DFT results

Pd$_3$Au$_8$ (space group C2/m, monoclinic), (001) face, 9.9 Å thin film
functional: HISS
computed E$_g$: 0.0 eV